Calculated properties

crystal  case  method  remark  result
corundum (Al$_2$O$_3$)  Ca atom occupying an Al lattice site neighboring a Si atom occupying an Al lattice site ($\mathrm{Ca_{Al}}$–$\mathrm{Si_{Al}}$), lowest-energy configuration for each charge state  HSE06  not checked against measurements  defect relaxation volume in charge state +1 at E$_F$ = E$_{VBM}$ 9.3 Å³; relaxation volume for q = +1, E$_F$ at the CBM 17.5 Å³
monoclinic HfO$_2$  Ba atom occupying a Hf lattice site neighboring a Li interstitial defect ($\mathrm{Ba_{Hf}}$–$\mathrm{Li_{i}}$), lowest-energy configuration for each charge state  DD-r2SCAN  not checked against measurements  defect relaxation volume in charge state -1 at E$_F$ = E$_{VBM}$ 26.7 Å³; relaxation volume for q = -1, E$_F$ at the CBM 25.5 Å³; rate of change of the formation energy with equibiaxial tensile strain in (001), charge -1, Fermi level at the top of the valence band -401 meV/%; strain coefficient of the formation energy for uniaxial stress along [100], tension positive, charge state q = -1, E$_F$ = VBM -198 meV/%
4H-SiC  N interstitial defect neighboring a N interstitial defect ($\mathrm{N_{i}}$–$\mathrm{N_{i}}$), lowest-energy configuration for each charge state  DD-r2SCAN  not checked against measurements  defect relaxation volume in charge state -2 at E$_F$ = E$_{VBM}$ 19.3 Å³; relaxation volume for q = -2, E$_F$ at the CBM 18.3 Å³; rate of change of the formation energy with equibiaxial tensile strain in (001), charge -2, Fermi level at the top of the valence band -401 meV/%; strain sensitivity of the defect formation energy under [100] uniaxial tensile stress, signed minimum over orientations (q = -2, Fermi level at VBM) -199 meV/%; maximum strain derivative of the defect formation energy over orientations, uniaxial tension along [100], charge state -2, Fermi level at the VBM -83 meV/%